formula	space group	case	theory	remark	result
Bi2Cd3OF10	P1, no. 1	-	r2SCAN+rVV10	-	net magnetic moment 0.00 μB/atom
MnNi2Al3	P-3m1, no. 164	neutral Mn vacancy defect	r²SCAN	-	change of the net moment by a vacancy 4.23 μB
Mg3Pt17Ga4	Pmmm, no. 47	(100) face	r²SCAN	-	surface energy 1.74 J/m2
Sc3MgNi4	R-3m	(11-20) surface	BEEF-vdW, on RPBE's structures	-	adsorption energy of OH by BEEF-vdW -1.85 eV; adsorption energy of Cl by BEEF-vdW -2.38 eV; adsorption energy of Cl less that of OH by BEEF-vdW -0.53 eV
Bi5Ru2O12	C2/m	-	r²SCAN	-	bulk modulus 118 GPa
Cr2TiO5	C2/c, no. 15	-	r2SCAN+U	-	net magnetic moment 0.00 μB/atom
MnFeCo2	P4/nmm, no. 129	-	r²SCAN	-	formation energy -0.18 eV/atom
Sr7Ge2S6	Fmm2	-	HSE	-	computed least direct gap 2.38 eV; computed band gap with spin-orbit coupling 2.30 eV
K9BaO(CN2)4F	P2, no. 3	-	r²SCAN	-	bulk modulus 34 GPa
ScTaO4	P21/c	-	r2SCAN+rVV10	-	density-of-states mass of the electrons 1.10 mₑ; density-of-states mass of the holes 2.38 mₑ; electrons' least distance to the next band, among the states near their edge 0.53 eV; electron mass in the lightest direction 0.36 mₑ; electron mass in the heaviest direction 5.88 mₑ; distance from the electrons' edge to the other spin's 0.00 eV
Zn23Be8PtTe32	P-42m, no. 111	-	HSEsol	-	formation energy -0.52 eV/atom
half-Heusler MnNiSb	-	(110) face	r²SCAN	-	surface energy 1.31 J/m2
FeCo7Cu2Te2	P3m1, no. 156	-	r²SCAN	the magnetic order is undecided	net magnetic moment 0.00 μB/atom
ordered Mg0.2Zn0.8S	P21, no. 4	-	r²SCAN	-	density 3.79 g/cm³; cohesive energy 3.31 eV/atom
Pt3Cu2Au3B	P-62m, no. 189	(11-20) face, slab: large	BEEF-vdW, on RPBE's structures	-	adsorption energy of O by BEEF-vdW 0.20 eV; adsorption energy of OH by BEEF-vdW -0.74 eV; adsorption energy of O less that of OH by BEEF-vdW 0.94 eV
diamond cubic elemental silicon	Fd-3m, no. 227	-	r2SCAN+rVV10	-	formation energy 0.00 eV/atom
PdBi3	P2/c, no. 13	-	r²SCAN	-	bulk modulus 66 GPa
ZnBe3Te4	I-42m	-	HSE	-	computed band gap 2.72 eV
KZn7Pd7NbF48	P1	-	r2SCAN0	-	density 4.65 g/cm³
LiBiO2(OH)2	Pm, no. 6	-	r2SCAN+rVV10	-	net magnetic moment 0.00 μB/atom
LaCuGe	P-6m2, no. 187	-	r²SCAN	-	net magnetic moment 0.00 μB/atom
Ti6CN3	P21/m, no. 11	-	r²SCAN	-	net magnetic moment 0.00 μB/atom
InGa2AlAs4	I-42m	interstitial H	the study of a defect (r2SCAN, against HSE06's band edges)	-	defect's formation energy in mid-gap, under the growth that favours it 1.95 eV
Sc4Zr2Ti3Al19	Pmmm, no. 47	(117) face	r²SCAN	-	work function 4.32 eV